Simulation summary

## YThB5 (P21/c), (111) surface
r2SCAN meta-GGA results
work function φ: 2.6 eV

## Pd6Zn5(107) surface (I4/mmm, No. 139)
r2SCAN meta-GGA results
work function φ: 4.5 eV

## ZrAs (Fm-3m), (100) surface
r2SCAN meta-GGA results
work function φ: 3.8 eV

## CsIn2Sb2(10-11) surface (P-3m1, No. 164)
r²SCAN+rVV10 results
work function φ: 3.2 eV

## MnNi4Ga2Al(01-18) surface (R-3m, No. 166)
r2SCAN meta-GGA results
work function φ: 4.8 eV

## Mo2Ir3B5(010) surface (Imm2, No. 44)
r2SCAN meta-GGA results
work function φ: 4.9 eV

## ScTi4B6C2(10-17) surface (R-3m, No. 166)
r2SCAN meta-GGA results
work function φ: 4.2 eV

## Zn3Ta2N3(10-11) surface (R-3m, No. 166)
r2SCAN meta-GGA results
work function φ: 4.3 eV